Simulation summary

Cs$_{3}$Ca$_{2}$Br$_{4}$Cl$_{3}$ (Immm)
functional: r2SCAN+rVV10
electrons per atom (filled shells, Cs 5p): 6.0
band centre from the valence band top (filled shells, Cs 5p): -6.28 eV
electrons per atom (filled shells, Br 4p): 5.8
band centre from the valence band top (filled shells, Br 4p): -0.71 eV
electrons per atom (filled shells, Cl 3p): 5.8
band centre from the valence band top (filled shells, Cl 3p): -1.38 eV

C$_{13}$H$_{15}$BrF$_{4}$N$_{2}$ (Cc)
functional: r2SCAN+rVV10 shifted to the HSE06 gap
refractive index at 589 nm (along b): 1.65
refractive index at 589 nm (at 33° from a): 1.74
refractive index at 589 nm (at 11° from c): 1.78

MgPd$_{2}$Si$_{2}$ (Fmmm)
functional: r2SCAN
nearest neighbours (Si–Si): 2.26 Å
nearest neighbours (Pd–Si): 2.43 Å
nearest neighbours (Mg–Si): 3.03 Å

Mn$_{5}$Fe$_{5}$Si$_{2}$C$_{2}$ (Cmcm)
functional: r2SCAN
resistivity times mean free path along worst axis: 29.0 ×10⁻¹⁶ Ω m²
spin polarisation of current: 54 %